Calculated properties

We ran PET-OMat-S (machine-learned potential) on a VMoNi<sub>4</sub>(100) slab in C2/m (8.4 Å slab) and found that its surface energy σ is 2.3 J m⁻².

When a sheet of AgNO2 in Imm2 (2 layers) is calculated with r²SCAN+D3(BJ), the electron affinity is 5.3 eV.